Calculated properties

RS-DDH run on Na₂LiTlI₄ in Cmmm finished: calculated band-gap energy = 4.2 eV
HISS+SOC run on Sr₂YLuAg₂Se₆ in Cm finished: calculated minimum direct energy gap = 1.873 eV
r2SCAN run on Y2Rh3Cu in R-3m finished: c-axis resistivity–mean free path product = 12.31 10⁻¹⁶ Ω m²
PBEsol run on Lu2Co2Al in Immm finished: atomic volume = 17 Å^3/atom
r2SCAN run on Hf₂Ti₂O in P4/mmm, uniaxial strain ε = -1% along [110] finished: mean transverse strain ε_trans = 0.220 %
MGGAC run on Nd₂W₂O₉ in P1̄ finished: magnetic moment per atom = 0.5 μB per atom
vdW-DF-C09 run on RbCaAuS₂ in Cmme (remark: doubtful: it relaxed to a cell whose proportions differ from the given one's by over 8%) finished: m_e* = 0.69 m_0
HSE06+D3 run on SeP₂O₆F₂ in P3̄ finished: density = 3.156 g/cc, mean nearest-neighbour (NN) spacing = 1.562 angstrom, cell parameter a = 4.943 angstrom, mean bond length between the Se site and its 6 nearest neighbours = 1.997 angstrom